First-principles data

* LaGeI (P-3m1), r2SCAN structure: LAK + Boltzmann transport with a constant relaxation time (remark: the same calculation in r2SCAN missed its lab check on Hall coefficients for a constant mean free path; without dispersion, so weakly bound layers or chains may lie too far apart; so anisotropic that a polycrystal's value can lie far from the mean; numerically unsure, as it hardly conducts in one direction) ordinary weak-field Hall coefficient at 295 K (negative if electron-like) (field along a) -3.36 ×10⁻¹⁰ m³/C, ordinary weak-field Hall coefficient at 295 K (negative if electron-like) (field along c) -3.24 ×10⁻¹⁰ m³/C, ordinary weak-field Hall coefficient at 295 K (negative if electron-like) (averaged over directions) -3.32 ×10⁻¹⁰ m³/C
* AlB2-type ScB2 (P6/mmm), r2SCAN structure: HSE06 + Boltzmann transport with a constant relaxation time (remark: the same calculation in r2SCAN missed its lab check on Hall coefficients for a constant mean free path; a component's sign depends on the scattering that is assumed) ordinary weak-field Hall coefficient at 295 K (negative if electron-like) (field along a) 0.880 ×10⁻¹⁰ m³/C, ordinary weak-field Hall coefficient at 295 K (negative if electron-like) (field along c) -0.130 ×10⁻¹⁰ m³/C, ordinary weak-field Hall coefficient at 295 K (negative if electron-like) (averaged over directions) 0.543 ×10⁻¹⁰ m³/C
* tetragonal Ta₂Se₈I (I422), DFT-r2SCAN optimised crystal structure: r²SCAN + Boltzmann transport with a constant mean free path (remark: this method missed its lab check; without dispersion, so weakly bound layers or chains may lie too far apart; the mean Hall coefficient's sign depends on the scattering that is assumed; may not be converged; the bands' parts of the mean Hall coefficient nearly cancel, so unequal scattering could change even its sign; so anisotropic that a polycrystal's value can lie far from the mean; numerically unsure, as it hardly conducts in one direction) ordinary weak-field Hall coefficient at 295 K (negative if electron-like) (field along a) 99.5 ×10⁻¹⁰ m³/C, ordinary weak-field Hall coefficient at 295 K (negative if electron-like) (field along c) 306 ×10⁻¹⁰ m³/C, ordinary weak-field Hall coefficient at 295 K (negative if electron-like) (averaged over directions) 168 ×10⁻¹⁰ m³/C
* B2 RhGa (Pm-3m), r2SCAN structure: r²SCAN + Boltzmann transport with a constant mean free path (remark: this method missed its lab check; the mean Hall coefficient's sign depends on the scattering that is assumed) ordinary weak-field Hall coefficient at 295 K (negative if electron-like) -2.21 ×10⁻¹⁰ m³/C
* orthorhombic LiSrGe₂ (Pnma), geometry optimized at the r²SCAN level, axis convention b < a < c: HSE06 + Boltzmann transport with a constant relaxation time (remark: the same calculation in r2SCAN missed its lab check on Hall coefficients for a constant mean free path; a component's sign depends on the scattering that is assumed; so anisotropic that a polycrystal's value can lie far from the mean) ordinary weak-field Hall coefficient at 295 K (negative if electron-like) (field along a) -1.45 ×10⁻¹⁰ m³/C, ordinary weak-field Hall coefficient at 295 K (negative if electron-like) (field along b) -5.43 ×10⁻¹⁰ m³/C, ordinary weak-field Hall coefficient at 295 K (negative if electron-like) (field along c) 2.29 ×10⁻¹⁰ m³/C, ordinary weak-field Hall coefficient at 295 K (negative if electron-like) (averaged over directions) -1.53 ×10⁻¹⁰ m³/C
* tetra-auricupride (CuAu), DFT-r2SCAN optimised crystal structure: LAK + Boltzmann transport with a constant mean free path (remark: the same calculation in r2SCAN missed its lab check; the lattice has imaginary phonons at 295 K in one or more functionals) ordinary weak-field Hall coefficient at 295 K (negative if electron-like) (field along a) -0.629 ×10⁻¹⁰ m³/C, ordinary weak-field Hall coefficient at 295 K (negative if electron-like) (field along c) -0.515 ×10⁻¹⁰ m³/C, ordinary weak-field Hall coefficient at 295 K (negative if electron-like) (averaged over directions) -0.591 ×10⁻¹⁰ m³/C
* orthorhombic CrB₄ (Immm), crystal structure from r²SCAN, cell edges a, b, c in order of increasing length: LAK + Boltzmann transport with a constant mean free path (remark: the same calculation in r2SCAN missed its lab check; the lattice has imaginary phonons at 295 K in one or more functionals; so anisotropic that a polycrystal's value can lie far from the mean) ordinary weak-field Hall coefficient at 295 K (negative if electron-like) (field along a) 7.93 ×10⁻¹⁰ m³/C, ordinary weak-field Hall coefficient at 295 K (negative if electron-like) (field along b) -9.35 ×10⁻¹⁰ m³/C, ordinary weak-field Hall coefficient at 295 K (negative if electron-like) (field along c) -23.4 ×10⁻¹⁰ m³/C, ordinary weak-field Hall coefficient at 295 K (negative if electron-like) (averaged over directions) -8.28 ×10⁻¹⁰ m³/C
* Lu3TlC (Pm-3m), r2SCAN structure: PBEsol + Boltzmann transport with a constant mean free path (remark: the same calculation in r2SCAN missed its lab check; its Fermi surface is small, so slight doping could change this greatly) ordinary weak-field Hall coefficient at 295 K (negative if electron-like) -157 ×10⁻¹⁰ m³/C
* monoclinic NbTe2 (C2/m), r2SCAN structure, axes b < c < a: PBEsol + Boltzmann transport with a constant relaxation time (remark: the same calculation in r2SCAN missed its lab check on Hall coefficients for a constant mean free path; without dispersion, so weakly bound layers or chains may lie too far apart; so anisotropic that a polycrystal's value can lie far from the mean) ordinary weak-field Hall coefficient at 295 K (negative if electron-like) (averaged over directions) 4.32 ×10⁻¹⁰ m³/C
* perovskite CaNiH₃, DFT-r2SCAN optimised crystal structure: HSE06 + Boltzmann transport with a constant relaxation time (remark: the same calculation in r2SCAN missed its lab check on Hall coefficients for a constant mean free path) ordinary weak-field Hall coefficient at 295 K (negative if electron-like) 1.76 ×10⁻¹⁰ m³/C
* hexagonal SrHg₃ (P6₃/mmc), DFT-r2SCAN optimised crystal structure: LAK + Boltzmann transport with a constant relaxation time (remark: the same calculation in r2SCAN missed its lab check on Hall coefficients for a constant mean free path; a component's sign depends on the scattering that is assumed) ordinary weak-field Hall coefficient at 295 K (negative if electron-like) (field along a) -2.66 ×10⁻¹⁰ m³/C, ordinary weak-field Hall coefficient at 295 K (negative if electron-like) (field along c) 0.629 ×10⁻¹⁰ m³/C, ordinary weak-field Hall coefficient at 295 K (negative if electron-like) (averaged over directions) -1.56 ×10⁻¹⁰ m³/C
* beta′-TaRu, DFT-r2SCAN optimised crystal structure: LAK + Boltzmann transport with a constant relaxation time (remark: the same calculation in r2SCAN missed its lab check on Hall coefficients for a constant mean free path; the lattice has imaginary phonons at 295 K in one or more functionals; the mean Hall coefficient's sign depends on the scattering that is assumed) ordinary weak-field Hall coefficient at 295 K (negative if electron-like) (field along a) -0.119 ×10⁻¹⁰ m³/C, ordinary weak-field Hall coefficient at 295 K (negative if electron-like) (field along c) -0.415 ×10⁻¹⁰ m³/C, ordinary weak-field Hall coefficient at 295 K (negative if electron-like) (averaged over directions) -0.218 ×10⁻¹⁰ m³/C
* Hf3Ge2 (P4/mbm), r2SCAN structure: r²SCAN+SOC + Boltzmann transport with a constant mean free path (remark: the same calculation in r2SCAN missed its lab check; a component's sign depends on the scattering that is assumed) ordinary weak-field Hall coefficient at 295 K (negative if electron-like) (field along a) 0.639 ×10⁻¹⁰ m³/C, ordinary weak-field Hall coefficient at 295 K (negative if electron-like) (field along c) 2.89 ×10⁻¹⁰ m³/C, ordinary weak-field Hall coefficient at 295 K (negative if electron-like) (averaged over directions) 1.39 ×10⁻¹⁰ m³/C
* orthorhombic HfSb (Cmcm), crystal structure from r²SCAN, cell edges a, b, c in order of increasing length: LAK + Boltzmann transport with a constant mean free path (remark: the same calculation in r2SCAN missed its lab check; the mean Hall coefficient's sign depends on the scattering that is assumed) ordinary weak-field Hall coefficient at 295 K (negative if electron-like) (field along a) 0.674 ×10⁻¹⁰ m³/C, ordinary weak-field Hall coefficient at 295 K (negative if electron-like) (field along b) 6.32 ×10⁻¹⁰ m³/C, ordinary weak-field Hall coefficient at 295 K (negative if electron-like) (field along c) 2.72 ×10⁻¹⁰ m³/C, ordinary weak-field Hall coefficient at 295 K (negative if electron-like) (averaged over directions) 3.24 ×10⁻¹⁰ m³/C
* orthorhombic Lu₃Cu₃Ga₈ (Immm), crystal structure from r²SCAN, cell edges a, b, c in order of increasing length: HSE06 + Boltzmann transport with a constant mean free path (remark: the same calculation in r2SCAN missed its lab check; the mean Hall coefficient's sign depends on the scattering that is assumed) ordinary weak-field Hall coefficient at 295 K (negative if electron-like) (field along a) -2.51 ×10⁻¹⁰ m³/C, ordinary weak-field Hall coefficient at 295 K (negative if electron-like) (field along b) -4.58 ×10⁻¹⁰ m³/C, ordinary weak-field Hall coefficient at 295 K (negative if electron-like) (field along c) 2.83 ×10⁻¹⁰ m³/C, ordinary weak-field Hall coefficient at 295 K (negative if electron-like) (averaged over directions) -1.42 ×10⁻¹⁰ m³/C
* hexagonal YAuSi (P6₃/mmc), DFT-r2SCAN optimised crystal structure: r²SCAN + Boltzmann transport with a constant mean free path (remark: this method missed its lab check; the mean Hall coefficient's sign depends on the scattering that is assumed; the bands' parts of the mean Hall coefficient nearly cancel, so unequal scattering could change even its sign) ordinary weak-field Hall coefficient at 295 K (negative if electron-like) (field along a) -5.29 ×10⁻¹⁰ m³/C, ordinary weak-field Hall coefficient at 295 K (negative if electron-like) (field along c) 3.63 ×10⁻¹⁰ m³/C, ordinary weak-field Hall coefficient at 295 K (negative if electron-like) (averaged over directions) -2.32 ×10⁻¹⁰ m³/C
* tetragonal TlCu₄Se₃ (P4/mmm), DFT-r2SCAN optimised crystal structure: r²SCAN+SOC + Boltzmann transport with a constant relaxation time (remark: the same calculation in r2SCAN missed its lab check on Hall coefficients for a constant mean free path; the mean Hall coefficient's sign depends on the scattering that is assumed; so anisotropic that a polycrystal's value can lie far from the mean) ordinary weak-field Hall coefficient at 295 K (negative if electron-like) (field along a) -4.15 ×10⁻¹⁰ m³/C, ordinary weak-field Hall coefficient at 295 K (negative if electron-like) (field along c) 3.22 ×10⁻¹⁰ m³/C, ordinary weak-field Hall coefficient at 295 K (negative if electron-like) (averaged over directions) -1.69 ×10⁻¹⁰ m³/C
* orthorhombic ZrAs₂ (Pnma), geometry optimized at the r²SCAN level, axis convention b < a < c: r²SCAN + Boltzmann transport with a constant relaxation time (remark: this method missed its lab check on Hall coefficients for a constant mean free path; the mean Hall coefficient's sign depends on the scattering that is assumed; so anisotropic that a polycrystal's value can lie far from the mean) ordinary weak-field Hall coefficient at 295 K (negative if electron-like) (field along a) 46.3 ×10⁻¹⁰ m³/C, ordinary weak-field Hall coefficient at 295 K (negative if electron-like) (field along b) -31.5 ×10⁻¹⁰ m³/C, ordinary weak-field Hall coefficient at 295 K (negative if electron-like) (field along c) 9.03 ×10⁻¹⁰ m³/C, ordinary weak-field Hall coefficient at 295 K (negative if electron-like) (averaged over directions) 7.96 ×10⁻¹⁰ m³/C
* WAlB MAB phase, r2SCAN-optimized geometry with lattice parameters c < a < b: HSE06 + Boltzmann transport with a constant relaxation time (remark: the same calculation in r2SCAN missed its lab check on Hall coefficients for a constant mean free path; a component's sign depends on the scattering that is assumed; so anisotropic that a polycrystal's value can lie far from the mean) ordinary weak-field Hall coefficient at 295 K (negative if electron-like) (field along a) -13.0 ×10⁻¹⁰ m³/C, ordinary weak-field Hall coefficient at 295 K (negative if electron-like) (field along b) -1.79 ×10⁻¹⁰ m³/C, ordinary weak-field Hall coefficient at 295 K (negative if electron-like) (field along c) -6.69 ×10⁻¹⁰ m³/C, ordinary weak-field Hall coefficient at 295 K (negative if electron-like) (averaged over directions) -7.17 ×10⁻¹⁰ m³/C
* Zr3As2 (Pnma), r2SCAN structure, axes b < c < a: r²SCAN + Boltzmann transport with a constant relaxation time (remark: this method missed its lab check on Hall coefficients for a constant mean free path; a component's sign depends on the scattering that is assumed) ordinary weak-field Hall coefficient at 295 K (negative if electron-like) (field along a) -6.84 ×10⁻¹⁰ m³/C, ordinary weak-field Hall coefficient at 295 K (negative if electron-like) (field along b) -35.2 ×10⁻¹⁰ m³/C, ordinary weak-field Hall coefficient at 295 K (negative if electron-like) (field along c) 6.28 ×10⁻¹⁰ m³/C, ordinary weak-field Hall coefficient at 295 K (negative if electron-like) (averaged over directions) -11.9 ×10⁻¹⁰ m³/C
* tetragonal MoBe₁₂ (I4/mmm), DFT-r2SCAN optimised crystal structure: LAK + Boltzmann transport with a constant mean free path (remark: the same calculation in r2SCAN missed its lab check; the mean Hall coefficient's sign depends on the scattering that is assumed) ordinary weak-field Hall coefficient at 295 K (negative if electron-like) (field along a) -0.961 ×10⁻¹⁰ m³/C, ordinary weak-field Hall coefficient at 295 K (negative if electron-like) (field along c) -1.32 ×10⁻¹⁰ m³/C, ordinary weak-field Hall coefficient at 295 K (negative if electron-like) (averaged over directions) -1.08 ×10⁻¹⁰ m³/C
* filled β-Mn-type Mo₃Pd₂N, DFT-r2SCAN optimised crystal structure: r²SCAN + Boltzmann transport with a constant mean free path (remark: this method missed its lab check; the mean Hall coefficient's sign depends on the scattering that is assumed; the bands' parts of the mean Hall coefficient nearly cancel, so unequal scattering could change even its sign) ordinary weak-field Hall coefficient at 295 K (negative if electron-like) 2.85 ×10⁻¹⁰ m³/C
* orthorhombic Mg₂Ru₅B₄ (Pbam), r2SCAN-optimized geometry with lattice parameters c < a < b: r²SCAN+SOC + Boltzmann transport with a constant relaxation time (remark: the same calculation in r2SCAN missed its lab check on Hall coefficients for a constant mean free path; a component's sign depends on the scattering that is assumed; so anisotropic that a polycrystal's value can lie far from the mean) ordinary weak-field Hall coefficient at 295 K (negative if electron-like) (field along a) 4.10 ×10⁻¹⁰ m³/C, ordinary weak-field Hall coefficient at 295 K (negative if electron-like) (field along b) 5.00 ×10⁻¹⁰ m³/C, ordinary weak-field Hall coefficient at 295 K (negative if electron-like) (field along c) 0.101 ×10⁻¹⁰ m³/C, ordinary weak-field Hall coefficient at 295 K (negative if electron-like) (averaged over directions) 3.07 ×10⁻¹⁰ m³/C
* tetragonal HgCd₂ (I4/mmm), DFT-r2SCAN optimised crystal structure: PBEsol + Boltzmann transport with a constant mean free path (remark: the same calculation in r2SCAN missed its lab check; the mean Hall coefficient's sign depends on the scattering that is assumed) ordinary weak-field Hall coefficient at 295 K (negative if electron-like) (field along a) 0.670 ×10⁻¹⁰ m³/C, ordinary weak-field Hall coefficient at 295 K (negative if electron-like) (field along c) -0.244 ×10⁻¹⁰ m³/C, ordinary weak-field Hall coefficient at 295 K (negative if electron-like) (averaged over directions) 0.365 ×10⁻¹⁰ m³/C